Calculated properties

LAK on r2SCAN geometries gives an O vacancy (charge +1; the missing O was bonded to 2 In and 2 Ga; nearest metals In at 2.0 Å, Ga at 2.1 Å, Ga at 2.3 Å, In at 2.6 Å and Zn at 2.9 Å) in non-crystalline InGaZnO₄ (remark: not checked against measurements; a learned potential made the glass; it may ionize in a larger cell; this form is never the stable one in HSE06) an In, Ga and H hyperfine-induced ESR width (SD of the full spectrum about its centre) of 182.4 mT, a square root of the second central moment of the full EPR spectrum due to In, Ga and H hyperfine interactions without the nucleus contributing most of 22.8 mT and a normalized participation ratio of the spin density (~170-atom cell) of 0.071.